Mn2(SO4)(OH)2 in C2/c, at 300 K
functional: r²SCAN+U
lattice thermal conductivity within one 100 nm grain (a): 1.8 W/(m K)
lattice thermal conductivity within one 100 nm grain (b): 1.8 W/(m K)
lattice thermal conductivity within one 100 nm grain (c): 1.7 W/(m K)

Ca5TaN5 in Pbcm, T/K = 600
functional: r²SCAN
lattice thermal conductivity within one 100 nm grain (a): 1.9 W/(m K)
lattice thermal conductivity within one 100 nm grain (b): 1.8 W/(m K)
lattice thermal conductivity within one 100 nm grain (c): 2.4 W/(m K)